r2SCAN on HSE06 geometries predicts that an Al atom occupying a Sn lattice site in tetragonal rutile tin dioxide (charge +1, spin 1, about C1 symmetry, nucleus: Sn with 6 O at 2.06 to 2.11 Å, 3.64 Å from the atom with the most spin, mean of 2 alike) (remark: the isotropic part lacks core polarization) has an isotropic ¹¹⁹Sn hyperfine coupling a of 22.7 MHz and an axial ¹¹⁹Sn hyperfine coupling b (A∥ = a + 2b) of 0.38 MHz.